Calculated properties

Calculations on Tl2Ga2SeTeS2 (space group Pma2, orthorhombic) with HSE06 (remark: doubtful: it includes the strain energy of another functional's geometry) yield an E_mix (ref. Tl2Ga2SeTe3 and Tl2Ga2SeS3, both Pma2) of 13.07 meV atom⁻¹.